According to one-shot HSE06 on r2SCAN+rVV10 orbitals and geometries, a freestanding (010)-oriented brookite (Pbca) TiO2 film 7 cation layers thick (9.2 x 5.4 x 5.1 Å reference cell for hkl, uncovered surfaces) (remark: not checked against measurements; one-shot gaps come out too wide in this compound; the k-mesh can miss a band edge) has an electron affinity (mean of both faces) of 3.71 eV and a calculated band gap (counting any surface states) of 4.53 eV.

At the r2SCAN+rVV10 level, a free-standing (-111) film of 8 cation layers cut from monoclinic (P21/c) HfO2 (bare) (remark: not checked against measurements; the k-mesh can miss a band edge) shows an electron affinity (from the bulk band edge, mean of both faces) of 2.74 eV.

At the one-shot HSE06 on r2SCAN+rVV10 orbitals and geometries level, the 4-cation-layer rutile (P42/mnm) GeO2(110) slab in vacuum (after in-plane lattice relaxation, areas referred to the as-cut slab, bare surfaces) (remark: not checked against measurements; the k-mesh can miss a band edge) shows an electron affinity (from the bulk band edge, mean of both faces) of 5.80 eV.

At the HSE06 on r2SCAN+rVV10 geometries level, a free-standing Hf0.5Zr0.5O2 slab (parent phase: tetragonal P42/nmc, orientation: (110), cation layers: 6) (indices defined for lattice constants 3.6, 3.6, 5.2 Å, hafnium and zirconium occupying alternate planes, double-sided adsorption with 1 HF per side in a 26 Å² cell) (remark: not checked against measurements; it may have no barrier to the lower form; sensitive to the arrangement of H; only metastable; the k-mesh can miss a band edge) shows an electron affinity (from the bulk band edge, mean of both faces) of 2.95 eV.

According to r2SCAN+rVV10, a substrate-free ZrO2 film with a thickness of 6 cation layers, cut parallel to the (001) plane of the polar Pca21 crystal (polar along c, added Cl⁻/H⁺ ion pairs at 1 per 27 Å² cell, anion on the positive face and cation on the negative) (remark: not checked against measurements; sensitive to the arrangement of H; the k-mesh can miss a band edge) has an electron affinity (from the bulk band edge, polarization's positive face) of 2.79 eV and an electron affinity (from the bulk band edge, polarization's negative face) of 2.48 eV.

According to one-shot HSE06 on r2SCAN+rVV10 orbitals and geometries, the 10-cation-layer free-standing (110) slab of NaCl-type MgO (Fm-3m) (2×2 cell, with 1 × (O replaced by 2 F) on each face per 50 Å² cell) (remark: not checked against measurements; the k-mesh can miss a band edge) has an electron affinity (from the bulk band edge, mean of both faces) of 0.95 eV.

According to HSE06 on r2SCAN+rVV10 geometries, the 5-cation-layer free-standing (100) slab of NaCl-type GaN (Fm-3m) (uncovered surfaces) (remark: not checked against measurements; the k-mesh can miss a band edge) has an electron affinity (from the bulk band edge, mean of both faces) of 3.29 eV.